CoGe3Sc [Cmmm, No. 65] by r2SCAN -> 400–700 nm absorption cross section per volume of a sphere in water in the small-particle limit 11 μm²/μm³, 700–1350 nm absorption cross section per volume of a sphere in water in the small-particle limit 6.0 μm²/μm³